First-principles data

Crystal; Case; Functional; Remark; Result
β-Si3N4(0001) with surface densities of 6.0 nm⁻² for NH2 and 6.0 nm⁻² for NH; band of the antisymmetric N-H stretch of NH2 bonded to Hf (one mode per cell) at the reacting site before the step N-Hf(NH2)(NMe2)2* + NH3 → N-Hf(NH2)2(NMe2)* + HNMe2 (earlier: Hf(NMe2)4 binds at N-H and loses NMe2 as HNMe2, then NH3 replaces the grafted group's NMe2 with NH2, releasing HNMe2), A_cell = 1.5 nm²; rev-vdW-DF2; -; average bond length for the stretching mode 1.023 Å
hydroxylated α-Al2O3(0001), with 15.3 bridging OH per nm²; "band of the antisymmetric C-H stretch of CH3 bonded to C (mixed with the C-H stretch of CH2 bonded to two C; 2 modes per cell) at the reacting site after the step O-H* + Si(nPr)Cl3 → O-Si(nPr)Cl2* + HCl, 1.4 nm² cell"; r2SCAN+rVV10; the product may have lower forms; "average bond length for the stretching mode 1.096 Å; Cartesian harmonic force constant k coupling the two atoms along their bond 29.1 eV/Å²; relative contribution of the named vibration to the band 72 %"
Si(100)-(2×1), with one H on each dimer atom; "band of the C-H stretch of CH2 bonded to C and N (the 3rd highest in wavenumber of 4 such; one mode per cell) at the reacting site after the step Si-H* + Hf(NEt2)4 → Si-Hf(NEt2)3* + HNEt2, 1.2 nm² cell"; r2SCAN+rVV10; the product may have lower forms; "average bond length for the stretching mode 1.110 Å; Cartesian harmonic force constant k coupling the two atoms along their bond 25.0 eV/Å²"
O/Ru(0001) at θ = 1/4 ML, hcp hollow sites, (2×2); band of the antisymmetric In-C stretch of CH3 bonded to In (one mode per cell) at the reacting site after the step InMe3 → InMe2* + Me*, A_cell = 1.0 nm²; DFT-PBEsol; "another conformer than in r2SCAN+rVV10; the product may have lower forms"; average bond length for the stretching mode 2.119 Å
hydroxylated monoclinic ZrO2(001), with 7.5 bridging OH per nm²; band of the O-H stretch of hydrogen-bonded OH bonded to two Zr (4 modes per cell), 1.1 nm² cell; r2SCAN+rVV10; -; "average bond length for the stretching mode 0.976 Å; Cartesian harmonic force constant k coupling the two atoms along their bond 42.7 eV/Å²; H···O hydrogen-bond length 2.06 Å"
Ge(111) with 100% of its topmost atoms present as Ge–H (one H each); band of the symmetric Si-C stretch of CH3 bonded to Si (one mode per cell) at the reacting site after the step Ge-H* + SiMe3(NMe2) → Ge-SiMe3* + HNMe2, A_cell = 1.2 nm²; DFT-PBEsol; the product may have lower forms; average bond length for the stretching mode 1.875 Å
hydroxylated α-cristobalite SiO2(101) (single silanols, 4.9 OH/nm²); "band of the antisymmetric Mo-Cl stretch of Cl bonded to Mo (mixed with the skeletal bend at Mo bonded to two Cl, N and two O; one mode per cell) at the reacting site after the step O-MoOCl3* + NH3 → O-MoOCl2(NH2)* + HCl (earlier: MoOCl4 binds at O-H and loses Cl as HCl), A_cell = 1.6 nm²"; DFT-PBEsol; the product may have lower forms; average bond length for the stretching mode 2.386 Å
amorphous InGaZnO4 surface model (OH coverage = 6.9 nm⁻²); band of the O-H stretch of OH bonded to Ga (one mode per cell) at the reacting site before the step O-H* + WF6 → O-WF5* + HF, A_cell = 1.2 nm²; rev-vdW-DF2; one small patch, and a learned potential made the glass; average bond length for the stretching mode 0.973 Å